{"formula": "La2NiO4", "sg": "I4/mmm", "case": "+3% uniaxial strain along [001]", "xc": "SevenNet-l3i5 (machine-learned potential)", "remark": "not the ground state", "energy relative to the unstrained cell [meV/atom]": 6.786, "uniaxial stress, positive in tension [GPa]": 5.191}